First-principles data

Formula	Symmetry	Case	Method	Remark	Result	expt.
Cd₆HgSeTe₆	R3m, No. 160	-	HSE06	-	unit cell dimension a 4.602 Å; length of lattice vector c 78.79 Å	-
Li2RaGeSe4	I-42m	-	r2SCAN	-	hole effective mass (harmonic mean over directions) 0.853 m0	-
Co5GeSi4	P4/m	(110) surface, 18.1 Å film	HSE06	-	workfunction 4.54 eV	-
PbSrHfS₄	Cmmm, No. 65	-	r2SCAN	doubtful	electron effective mass m* 0.27 m0	-
cubic perovskite SrSiO₃	-	Ba_Sr, 1 out of 8	PET-OMAD-S (machine-learned potential)	-	substitutional energy 1.42 eV	-
Ta2Ir2AlSb	Fdd2	-	WC	-	computed largest E_g near the Fermi energy 0.544 eV; computed energy gap between occupied and unoccupied states 0.544 eV	-
ScPtSn	-	(110)-oriented slab, ≈9-Å-thick layer	HSE06	-	computed energy band gap 0.00 eV	-
TaVN	P3m1	(11-20) surface, 6.0 Å film	r²SCAN+SOC	-	workfunction 3.67 eV	-
ordered Cd₀.₂₅Zn₀.₇₅Se₀.₅Te₀.₅	P3m1, No. 156	-	r2SCAN	-	hole effective mass (harmonic mean over directions) 0.299 m0	-
HgZn₂S₂Te	P3m1, No. 156	P_Te (next to 4 Zn), 1 out of 8	r²SCAN+rVV10	-	computed energy gap between occupied and unoccupied states 0.000 eV	-
Mg₂AgInSe₄	Cm, No. 8	(010) surface plane, film thickness 8.5 Å	BLYP	-	electron affinity (EA) 3.84 eV	-
GaAlAsSb	P-4m2	neutral Cu interstitial, 32-atom cell, from the pure elements	HSE06	doubtful: it includes the strain energy of another functional's geometry	defect formation enthalpy ΔH_f 1.67 eV	-
MgTeMoO6	-	sheet	HSEsol	-	ionization potential (IP) 8.88 eV	-
La2Fe2GeSi	P4mm	neutral Ge vacancy, 24-atom cell, from the pure elements	r2SCAN	-	defect formation enthalpy ΔH_f 3.94 eV	-
ZrTi₃Nb₃	-	(001)-oriented slab, thickness ≈ 15 Å, indices referred to the ordered cell, Hf substituted for the outermost Zr	PBEsol	-	density of states within about 0.2 eV of the Fermi energy 1.520 states/eV per atom	-
CuGa5	I4/mcm	-	PBEsol	doubtful	density of states within about 0.4 eV of the Fermi energy 0.334 states/eV per atom	-
HfSc₁₇Ge₆N₆	Amm2, No. 38	-	HSE06	-	density of states within about 0.4 eV of the Fermi energy 0.435 states/eV per atom	-
Ca₂LaSe₃	P3̄m1, No. 164	-	r2SCAN	-	density of states within about 0.4 eV of the Fermi energy 0.292 states/eV per atom	-
Sr₂SbSnP	P2₁/m, No. 11	(010) surface plane, film thickness 4.4 Å	HSE06	-	ionization potential (IP) 4.24 eV	-
LaRuPdSi₂	I4̄m2, No. 119	(100) surface plane, film thickness 6.2 Å	HSE06	doubtful: it includes the strain energy of another functional's geometry	surface formation energy 1.76 J/m2	-
V₃Ta₂NbC₆	P4mm, No. 99	neutral Va_Ta (site 2 of 2), 48-atom supercell, referenced to the pure elements	PBEsol	-	defect formation enthalpy ΔH_f 5.49 eV	-
Ti₅Co₃Al₂	P4/mmm, No. 123	-	PBEsol+DMFT	-	largest persistent d-electron local moment in the paramagnet 0.552 μB; max. instantaneous d moment 1.667 μB; quasiparticle mass enhancement 1.587	-
ZnAlNO	Pmc2₁, No. 26	As_O, 1 out of 8	AM05	doubtful: it includes the strain energy of another functional's geometry	substitutional energy 7.13 eV	-
Ta3TiVC5	I4mm	(110) surface, 8.7 Å film	OFR2	-	density of states within about 0.2 eV of the Fermi energy 0.391 states/eV per atom	-
InAl3As2Sb2	Cm	-	PET-OMat-S (machine-learned potential)	-	K_0 52 GPa	-
PtS₂	Fd3̄m, No. 227	(001) surface plane, film thickness 10.0 Å	HISS+SOC	-	ionization potential (IP) 6.52 eV	-
ZrW₂MoN₂	P4mm, No. 99	-	HSE06	-	K_0 283 GPa	-
BZrN₂Cl	I4̄m2, No. 119	(100) surface plane, film thickness 3.9 Å	HSE06@PBE	-	computed min. direct gap 4.229 eV	-
zircon-type LuVO4	I41/amd	P substituting for O, 4.17% P	DD-r²SCANH	-	computed largest E_g near the Fermi energy 2.465 eV; computed energy gap between occupied and unoccupied states 2.465 eV; net spin magnetic moment per cell 1 μB; maximum spin magnetic moment on a single atom 0.388 μB	undoped LuVO4 (I41/amd): band gap = 3.8 eV (single crystal)
Cu₂SiS₃	Cmc2₁, No. 36	vanadium-for-silicon substitution, 1 out of 6	HSE06+SOC	-	computed energy gap between occupied and unoccupied states 1.239 eV; net spin magnetic moment per cell 1 μB; maximum spin magnetic moment on a single atom 1.259 μB; magnitude of the largest atomic orbital magnetic moment 0.022 μB	-
Si3C2Sn	P3m1	P substituting for C (site 2 of 4), 1 in 12	r2SCAN	-	substitutional energy -1.22 eV	-
Hf₃Ta₂Se₁₀	C2/m, No. 12	-	rVV10	-	average volume per atom 24.4 Å^3/atom	-